We ran PBEsol on Mo_{Ta} in TaZnAl2 (P4/mmm) (1-in-8 replacement) and found that its energy of substitution is 0.3 eV.
We ran TM on neutral V_{C} (site 3 of 3) in GaSi3C3N (Pm) (32-atom supercell, referenced to the pure elements) (remark: doubtful: it includes the strain energy of another functional's geometry) and found that its formation energy E_f is 4.8 eV.
We ran r²SCAN on Hf substituting for Sn in L12 Ni3Sn (Pm-3m) (1 in 8) and found that its energy of substitution is -1.3 eV.
When a 2D form of SbSe2 (C2/m) (1-layer-thick film) is calculated with HSE12s, the theoretical lowest direct band-gap energy E_dir is 2.307 eV.
When neutral Vac_{O} (next to 2 Ti and 1 V) in Ti2VO5 (C2/c) (32-atom supercell, referenced to the pure elements) is calculated with r²SCAN, the formation energy E_f is 6.3 eV.
When As14In2Te19 (P1) (two solute atoms near each other) is calculated with rVV10, the energy change ΔE on forming the pair from isolated defects is -0.144 eV.
When the SrSbAsO6(11-20) surface (P312) (film thickness 10.2 Å) is calculated with r²SCAN, the surface energy is 1.1 J m-2.
When Au_{Pd} in PtPdNi3 (C2/m) (1-in-6 replacement) is calculated with optB86b-vdW, the DOS near E_F (about ±0.4 eV) is 1.483 states/eV per atom, the spin polarization P close to the Fermi level is -52.85 %, the total spin magnetic moment of the cell is 15.84 μB and the maximum local spin moment is 0.763 μB.
We ran PBEsol on V2Pd5 (C2/c) and found that its DOS near E_F (about ±0.4 eV) is 1.058 states/eV per atom, its spin polarization P close to the Fermi level is 8.24 % and its maximum local spin moment is 0.403 μB.
We ran PET-OMAD-S (machine-learned potential) on the BaZrPd2Sb2(11-20) surface (P-3m1) (film thickness 4.6 Å) and found that its surface energy is 1.0 J m-2.
We ran HSE06 on the SiC(010) surface (Amm2) (film thickness 9.4 Å) and found that its theoretical band gap is 0.0 eV. Measurements on bulk SiC (6H) find a band gap of 3.0 eV (approximate value).
When Ga_{In} (site 2 of 2) in In3AlP2As2 (Amm2) (1-in-12 replacement) is calculated with PBEsol, the energy of substitution is -0.3 eV.